Calculated properties

With r²SCAN-D4/SMD//B3LYP-D4, we obtain for Si-Ge hydrolysis aided by F⁻ (aqueous, SiGe modeled as the cluster Si(GeH3)(OH)2-GeH3) (microsolvated by 3 additional H2O, c(etchant) = 1 mol/L, direct path without an adduct) (remark: this method missed its lab check) a ΔG(separated reactants → reactant complex) at 25 °C of 4.0 kJ/mol, a ΔG‡(TS1) from separated reactants for Si–O formation, Si–Ge cleavage and H transfer at 25 °C of 53.1 kJ/mol, an intermediate free energy referenced to the free reactants (bond broken, entering group bonded to the centre, 25 °C) of 12.7 kJ/mol, a relative Gibbs energy of TS2 (hydrogen transfer, 25 °C, separated reactants as zero) of 10.2 kJ/mol and a Gibbs energy ΔG of the post-reactive complex relative to the reactants at infinite separation (25 °C) of -87.2 kJ/mol.

Calculations on wurtzite ZnO with Li on 4.17% of the cation sites and In on 4.17% of the cation sites (stress-free, one quasi-random Zn44Li2In2O48 cell, lowest unconstrained path found for polarization reversal in 48 formula units) with HSE06 on r²SCAN+rVV10 geometries (remark: not checked against measurements) yield an energy barrier for polarization reversal of 49.9 meV per formula unit.